Computed values

compound, system, theory, remark, segregation energy from the same defect in bulk NiAl (negative if bound) [eV]
boundary diffusion of the substitutional-Pd/Ni-site-vacancy pair along the Σ3 (111) symmetric tilt boundary with [1-10] tilt axis in CsCl-type NiAl, -, r²SCAN, not checked against measurements, -0.43
diffusion of the Ni vacancy along the coincidence interface of NiAl(110) with N-terminated wurtzite AlN(000-1), "matched at 8:11 surface cells, rotated by 12.4°, AlN strained by 3.7% and -2.7%", r²SCAN, this method missed its lab check; an idealized interface, -1.24